PET-MAD-S 1.6 (machine-learned potential) predicts that orthorhombic ZnGa2Po4 (Aem2) has a bulk elastic modulus of 31 GPa.
DFT-PBEsol predicts that tetragonal Ag4Pt4Bi (I4/mmm) has a bulk elastic modulus of 159 GPa.
DFT-HSE06 predicts that cubic TaRuFeTl (F-43m) has a bulk elastic modulus of 225 GPa.
DFT-PBEsol predicts that tetragonal Zr8V (I4/mmm) (remark: not the ground state; doubtful) has a bulk elastic modulus of 95 GPa.
DFT-HSE06 predicts that cubic Pd3Se4 (Fd-3m) has a bulk elastic modulus of 97 GPa.
MACE-MPA-0 (machine-learned potential) gives hexagonal Zr2NiBiP (P6_3/mmc) a bulk elastic modulus of 109 GPa.
PET-OMat-S (machine-learned potential) predicts that tetragonal Nd2MnReGa2 (P-4m2) has a bulk elastic modulus of 69 GPa.
PET-OMat-S (machine-learned potential) predicts that monoclinic Mn4P3 (C2/m) has a bulk elastic modulus of 134 GPa.
DFT-r2SCAN predicts that rhombohedral RbCuF6 (R-3) (lattice parameters set to CsCuF6 values) has a bulk elastic modulus of 8 GPa.
SevenNet-0 (machine-learned potential) predicts that tetragonal CoPtRu2Al4 (P4mm) has a bulk elastic modulus of 197 GPa.
PET-OMat-S (machine-learned potential) predicts that tetragonal Hf2CoRh (P4/mmm) has a bulk elastic modulus of 162 GPa.
SevenNet-l3i5 (machine-learned potential) predicts that rhombohedral SrPd2In (R-3m) has a bulk elastic modulus of 49 GPa.
DFT-PBEsol gives tetragonal MgPd5Cd2 (I4/mmm) a bulk elastic modulus of 144 GPa.
PET-OMat-S (machine-learned potential) gives monoclinic Ni3Ag2PtCu9 (Cm) a bulk elastic modulus of 148 GPa.
PET-OMat-S (machine-learned potential) gives CoNi4Pd3 (Cmmm) a bulk elastic modulus of 177 GPa.
DFT-PBEsol gives rhombohedral Sc8ZrP6 (R-3) (1.5 GPa) a bulk elastic modulus of 78 GPa.